{"formula": "Sr2ZrAlO6", "sg": "Fm-3m, #225", "case": "neutral strontium-on-zirconium antisite defect (SrZr), relative to the pure elements, supercell of 40 atoms", "xc": "PET-OMat-S (machine-learned potential)", "E_f [eV]": 8.29}
{"formula": "LaAgSb2", "sg": "P4/nmm, #129", "case": "neutral antimony vacancy (VSb) (4-fold site), relative to the pure elements, supercell of 32 atoms", "xc": "r2SCAN meta-GGA", "E_f [eV]": 2.08}
{"formula": "HfZrV4", "sg": "F-43m", "case": "neutral V vacancy, 24-atom cell, from the pure elements", "xc": "r2SCAN meta-GGA", "E_f [eV]": 1.92}
{"formula": "ordered HfTaS0.5Se3.5", "sg": "P3m1, #156", "case": "neutral selenium vacancy (VSe) (site 4 of 7), relative to the pure elements, supercell of 36 atoms", "xc": "rVV10", "remark": "doubtful: the cell's symmetry or starting geometry may have kept it from a lower structure", "E_f [eV]": 3.39}
{"formula": "GeSi6C6Sn", "sg": "Cm", "case": "neutral Sn interstitial, 28-atom cell, from the pure elements", "xc": "HSE06 hybrid DFT", "remark": "doubtful: it includes the strain energy of another functional's geometry", "E_f [eV]": 9.72}
{"formula": "ordered Mg0.5Cd0.5Se0.25Te0.75", "sg": "Pmm2, #25", "case": "neutral tellurium vacancy (VTe) (site 2 of 2), relative to the pure elements, supercell of 32 atoms", "xc": "MACE-MPA-0 (machine-learned potential)", "E_f [eV]": 2.78}
{"formula": "Cs2OsCl4Br2", "sg": "I4/mmm, #139", "case": "neutral osmium vacancy (VOs), relative to the pure elements, supercell of 36 atoms", "xc": "r2SCAN meta-GGA", "E_f [eV]": 4.50}
{"formula": "Ba3Ti2MnO9", "sg": "P-3m1, #164", "case": "neutral oxygen vacancy (VO) (next to 1 Mn and 1 Ti), relative to the pure elements, supercell of 30 atoms", "xc": "BLYP", "remark": "doubtful: it includes the strain energy of another functional's geometry", "E_f [eV]": 3.56}
{"formula": "GaAl5P6", "sg": "R3, #146", "case": "neutral gallium vacancy (VGa), relative to the pure elements, supercell of 48 atoms", "xc": "WC", "remark": "doubtful: it includes the strain energy of another functional's geometry", "E_f [eV]": 4.75}
{"formula": "NaBeAs", "sg": "P63/mmc, #194", "case": "neutral arsenic vacancy (VAs), relative to the pure elements, supercell of 54 atoms", "xc": "r2SCAN+D3(BJ)", "remark": "doubtful: it includes the strain energy of another functional's geometry", "E_f [eV]": 5.21}
{"formula": "Zn2Si3O8", "sg": "C2/m, #12", "case": "neutral silicon interstitial (Si(i)), relative to the pure elements, supercell of 26 atoms", "xc": "r2SCAN meta-GGA", "remark": "doubtful: it includes the strain energy of another functional's geometry", "E_f [eV]": 4.16}
{"formula": "CaCuAl", "sg": "I4/mmm", "case": "neutral Al interstitial, 30-atom cell, from the pure elements", "xc": "DFT (PBEsol)", "E_f [eV]": 0.82}
{"formula": "Ag5Hg4P8Cl5", "sg": "C2/m, #12", "case": "neutral phosphorus vacancy (VP) (next to 1 Ag, 2 Hg and 1 P), relative to the pure elements, supercell of 44 atoms", "xc": "DFT (PBEsol)", "E_f [eV]": 2.25}
{"formula": "AlB3N4", "sg": "P-43m, #215", "case": "neutral aluminum vacancy (VAl), relative to the pure elements, supercell of 64 atoms", "xc": "r2SCAN+rVV10", "remark": "doubtful: it includes the strain energy of another functional's geometry", "E_f [eV]": 6.56}
{"formula": "Rb2TeSe2", "sg": "Cc", "case": "neutral Se-on-Te antisite, 30-atom cell, from the pure elements", "xc": "PET-OMat-S (machine-learned potential)", "E_f [eV]": 0.11}
{"formula": "TaWCr2", "sg": "Fm-3m, #225", "case": "neutral chromium vacancy (VCr), relative to the pure elements, supercell of 32 atoms", "xc": "r2SCAN+rVV10", "E_f [eV]": 2.67}
{"formula": "ScHfPtPd", "sg": "F-43m, #216", "case": "neutral palladium vacancy (VPd), relative to the pure elements, supercell of 32 atoms", "xc": "DFT (PBEsol)", "E_f [eV]": 1.91}
{"formula": "ordered Si0.5Ge0.25Sn0.25", "sg": "Imm2, #44", "case": "neutral germanium vacancy (VGe), relative to the pure elements, supercell of 32 atoms", "xc": "HSE06 hybrid DFT", "remark": "doubtful: it includes the strain energy of another functional's geometry", "E_f [eV]": 3.71}
{"formula": "Nb5WCN5", "sg": "Cm, #8", "case": "neutral nitrogen vacancy (VN) (site 5 of 5), relative to the pure elements, supercell of 36 atoms", "xc": "DFT (PBEsol)", "E_f [eV]": 2.82}
{"formula": "Pt5PdZn2", "sg": "Pbam", "case": "neutral Zn-on-Pt antisite (site 3 of 3), 32-atom cell, from the pure elements", "xc": "HSE06 hybrid DFT", "remark": "doubtful: it includes the strain energy of another functional's geometry", "E_f [eV]": -0.93}
{"formula": "Y3VPd12", "sg": "P4/mmm, #123", "case": "neutral palladium vacancy (Vac(Pd)) (site 1 of 5), relative to the pure elements, supercell of 32 atoms", "xc": "DFT (PBEsol)", "E_f [eV]": 1.76}
{"formula": "Co5Pd3", "sg": "I4/mmm, #139", "case": "neutral cobalt vacancy (VCo) (next to 8 Co and 4 Pd), in the palladium-rich limit, using a cell of 32 atoms", "xc": "PET-OMat-S (machine-learned potential)", "E_f [eV]": 1.56}
{"formula": "GaAl5PAs5", "sg": "Pmm2, #25", "case": "neutral arsenic vacancy (VAs) (site 4 of 5), relative to the pure elements, supercell of 24 atoms", "xc": "HSE06 hybrid DFT", "remark": "doubtful: it includes the strain energy of another functional's geometry", "E_f [eV]": 4.29}
{"formula": "ordered Al2Ge0.5Si0.5O5", "sg": "Amm2, #38", "case": "neutral hydrogen at an interstitial site (H(i)), relative to the pure elements, supercell of 48 atoms", "xc": "HSE06 hybrid DFT", "remark": "doubtful: it includes the strain energy of another functional's geometry", "E_f [eV]": 3.00}
{"formula": "Rh2ZnGe", "sg": "Fm-3m", "case": "neutral Ge vacancy, 32-atom cell, from the pure elements", "xc": "DFT-LDA", "remark": "doubtful: it includes the strain energy of another functional's geometry", "E_f [eV]": 1.47}
{"formula": "Rb2ThSnS4", "sg": "P2/m, #10", "case": "neutral thorium interstitial (Th(i)), relative to the pure elements, supercell of 32 atoms", "xc": "HSE06 hybrid DFT", "remark": "doubtful: it includes the strain energy of another functional's geometry", "E_f [eV]": -0.91}
{"formula": "Y3IrRhPtZn3", "sg": "P3", "case": "neutral Y vacancy, 27-atom cell, from the pure elements", "xc": "r2SCAN meta-GGA", "E_f [eV]": 3.78}
{"formula": "CsLiCdO2", "sg": "C2/m, #12", "case": "neutral hydrogen at an interstitial site (H(i)), relative to the pure elements, supercell of 30 atoms", "xc": "optB88-vdW", "remark": "doubtful: it includes the strain energy of another functional's geometry", "E_f [eV]": 0.88}
{"formula": "Ba3Ga2", "sg": "P4/mbm", "case": "neutral H interstitial, 40-atom cell, Ba-rich", "xc": "r2SCAN+SOC", "remark": "doubtful: it includes the strain energy of another functional's geometry", "E_f [eV]": -0.94}
{"formula": "Na2CdPbO4", "sg": "P2/m, #10", "case": "neutral sodium vacancy (VNa) (site 1 of 2), relative to the pure elements, supercell of 32 atoms", "xc": "HSE06 hybrid DFT", "remark": "doubtful: it includes the strain energy of another functional's geometry", "E_f [eV]": 4.67}
{"formula": "ferrous pyrophosphate", "sg": "P21/c, #14", "case": "neutral oxygen interstitial (O(i)), relative to the pure elements, supercell of 44 atoms", "xc": "DFT (PBEsol)", "E_f [eV]": -0.69}
{"formula": "SnPbS2", "sg": "Pmmm", "case": "neutral Sn-on-Pb antisite (site 1 of 2), 24-atom cell, from the pure elements", "xc": "WC", "remark": "doubtful: it includes the strain energy of another functional's geometry", "E_f [eV]": 0.24}